Simulation summary

dicobalt hexacarbonyl tert-butylacetylene adsorbed on GaN(0001), with OH on three in four of the top Ga atoms and H2O on the rest (intact molecule, surface coverage 0.95 nm^-2) was studied in r²SCAN+rVV10 (remark: the slab has an unscreened polarization field; the surface is metastable, as it has a lower form), where its closest-contact distance between adsorbate H and surface O atoms not bonded to each other equals 2.33 Å.